First-principles data

We ran r²SCAN+rVV10 on the etch step Cl2(g) → Cl (on 1 Ga) + Cl (on 1 Sb) (Cl2 breaking its Cl-Cl bond) on bare (110) surface of GaSb (1.58 nm² cell) (remark: its k-points omit Γ, so the gap may be too wide) and found that its E_HOMO (slab, before reaction, vs. vacuum) is -5.12 eV and its E_LUMO (slab, before reaction, vs. vacuum) is -3.79 eV.

We ran DD-r²SCAN on a nitrogen–hydrogen defect pair (N_O–H_i) in α-quartz silica (No. 154) (net spin 1 μB at charge +1 and 0 μB at charge 0) (remark: such values missed their lab check) and found that its vertical emission energy for radiative electron capture at charge state +1 is 6.08 eV, its vertical photoionization energy for electron emission from charge state 0 is 9.08 eV, its classical (Franck-Condon) emission energy for radiative hole capture at charge 0 is 1.50 eV and its E_abs for hole photoemission to the valence band from q = +1 (vertical) is 4.50 eV.